- In2Ga2Se3Te, sheet: PBE (remark: doubtful) ionization potential 5.21 eV
- CsRb2CrO3 (P2_13, cubic): PBE+U magnetic moment 0.43 μB/atom
- ScNbSi2 (Pmn2_1, orthorhombic): PET-MAD-S 1.6 (machine-learned potential) atomic volume 16.4 Å³ per atom
- ordered Ge0.5Si0.5O2 (C222_1, orthorhombic): MACE-MPA-0 (machine-learned potential) atomic volume 15.7 Å³ per atom